First-principles data

With DFT (r2SCAN), we obtain for Cs2TiGe3O9 in P6_3/m (calculated at 600 K) a lattice component of thermal conductivity (κ_l) of 1.3 W/mK, an isotopically pure κ_ph of 1.3 W/mK, a lattice thermal conductivity κ_L for 100 nm grains of 1.2 W/mK, a lattice heat diffusivity of 0.54 mm²/s, a volumetric specific heat at constant volume of 2.42 MJ/(m³ K) and a heat-capacity-weighted anharmonic linewidth (% of frequency) of 7.1.
Calculations on pyrite-type SnO2 with DFT (r2SCAN) yield a vibrational free energy at 50 K of 71 meV/atom, a vibrational free energy at 100 K of 70 meV/atom, a vibrational free energy at 200 K of 62 meV/atom, a vibrational free energy at 298 K of 48 meV/atom, a vibrational free energy at 600 K of -32 meV/atom and a vibrational free energy at 1000 K of -193 meV/atom.
Calculations on W3MoSe4S4 in P-6m2 with r²SCAN+rVV10 yield a formation energy of -0.79 eV per atom.
Calculations on holes in Ca3C3Se in P-6m2 with HSE06 + spin-orbit coupling yield a (PF/τ)_max (300 K) of 5.9 ×10¹⁰ W/(m K² s), a (PF/τ)_max (600 K) of 16 ×10¹⁰ W/(m K² s) and a (PF/τ)_max (900 K) of 24 ×10¹⁰ W/(m K² s).
With r²SCAN and r²SCAN+rVV10, we obtain for TeS in P1 a max. EO coefficient r_ij of 20.3 pm/V, a largest product of the cubed refractive index and the Pockels coefficient of 767 pm/V and a maximum electro-optic figure of merit n³r/ε (ε along the field) of 46.5 pm/V.
With DFT (r2SCAN), we obtain for Ca4RuO6 in R-3c an average second-order on-site IFC of Ca atoms of 133 N/m, an average second-order on-site IFC of Ru atoms of 545 N/m and an average second-order on-site IFC of O atoms of 160 N/m.
With DFT (r2SCAN), we obtain for La4As2O3S6 in Iba2 a highest polar longitudinal optical phonon frequency of 503 1/cm.
Calculations on Sr3P4 in Fdd2 (calculated at 300 K) with r²SCAN+rVV10 yield a frequency at 50% cumulative lattice thermal conductivity of 45 1/cm and a frequency at 90% cumulative lattice thermal conductivity of 94 1/cm.
With DFT (r2SCAN), we obtain for CuAlTeSe in Cc a 1D u_rms(Cu) at 298 K of 0.128 Å, a 1D u_rms(Al) at 298 K of 0.100 Å, a 1D u_rms(Te) at 298 K of 0.096 Å and a 1D u_rms(Se) at 298 K of 0.097 Å.
Calculations on LaTaO4 in P2/c with DFT (r2SCAN) yield an average La vibrational frequency ω_av of 143 1/cm, an average Ta vibrational frequency ω_av of 183 1/cm and an average O vibrational frequency ω_av of 431 1/cm.
With HSE06 + spin-orbit coupling, we obtain for electrons in TaO2 in Pbca a thermoelectric power (TEP) at 600 K with doping of 1e+18 per cubic centimetre of -336 μV/K, a thermoelectric power (TEP) at 600 K with doping of 1e+19 per cubic centimetre of -311 μV/K and a thermoelectric power (TEP) at 600 K with doping of 1e+20 per cubic centimetre of -142 μV/K.
Calculations on GeIr2Se5 in P2/m with r²SCAN + spin-orbit coupling (remark: The undoped crystal's own electrons and holes change the coefficient by 10 μV/K or more up to 10¹⁸ per cm³ at 600 K and up to 10¹⁹ at 900 K, and the second set's often at heavier doping and lower temperature too. Those values, of which some even have their sign reversed, hang on the gap, and on giving electrons and holes the same relaxation time. r2SCAN usually makes a gap too narrow. HSE06 gives these bands a gap of 1.30 eV) yield an undoped Seebeck coefficient at 600 K in the density-of-states scattering model of -660 μV/K and an undoped Seebeck coefficient at 900 K in the density-of-states scattering model of -446 μV/K.